Formula; Symmetry; Case; Theory; Aluminum-27 nuclear quadrupole coupling eQV_zz/h [MHz]; net spin within the atom's Voronoi cell [electrons]
α-Al2O3; R-3c; N on O's site next to Zn on Al's site, charge -1, spin 1/2, about C1 symmetry, nucleus: Al with 1 N at 1.86 Å and 5 O at 1.86 to 2.01 Å, 1.86 Å from the atom with the most spin; PBEsol on HSE06 geometries; -9.07; 0.001
AlN; -; Ru on the Al site (Ru_{Al}), charge +2, spin 1/2, about Cs symmetry, nucleus: Al with 4 N at 1.86 to 1.96 Å, 3.18 Å from the atom with the most spin, mean of 2 alike; DD-PBE0 on HSE06 geometries; 8.44; 0.008